Simulation summary

* Cd1 Te1, vacancy–sodium defect pair (V$_\text{Cd}$–Na$_\text{Cd}$), charge -1, atom: Te with 1 Te at 2.79 Å, 2 Cd at 2.91 Å and 1 Na at 3.08 Å, 2.4 Å from the defect: PBEsol ΔSCF on r²SCAN geometries (remark: such values missed their lab check, which had only other elements; less sure, as charge may have moved towards the hole) Te 3d core-level shift relative to the perfect crystal 0.23 eV
* Si, tellurium–gold defect pair (Te$_\text{Si}$–Au$_\text{Si}$), charge -1, atom: Te with 3 Si at 2.57 Å and 1 Au at 2.71 Å, part of the defect: HSE06 ΔSCF on r²SCAN geometries (remark: such values missed their lab check, which had only other elements; one k-point can split like atoms by about 0.3 eV) ΔE$_{B}$(Te 3d) relative to Te_Si (q = +2) -1.41 eV